Simulation summary

At the DFT-LDA level, V₂Nb₂GeSi (P4mm) shows a calculated bandgap energy of 0.0 eV.
According to HSE03, ordered In₀.₅Al₀.₅P (R3m) (+1.2% [112̄0] uniaxial strain) has a calculated bandgap energy of 1.7 eV. When In0.5Al0.5P (alloy, F-43m) is measured, the smallest direct gap is 2.61 eV (film, 6e+17 carriers per cm³, p-type cladding layer in laser structure, photoreflectance).
According to GGA-PBE, Al₂PtNiRu (I4mm) has a calculated bandgap energy of 0.0 eV.
At the r²SCAN level, Ru₂Sc (P6₃/mmc) (+2.25% (101̄0) biaxial strain, out-of-plane dimension fixed) shows a calculated bandgap energy of 0.0 eV. In the lab, unstrained Ru2Sc (C14, P63/mmc) shows a band gap of 0 eV (a metal, no gap).